r2SCAN gives the rhodium zinc boride Rh₃ZnB (Pm3̄m, No. 221) a net magnetization of 0.00 μB/atom.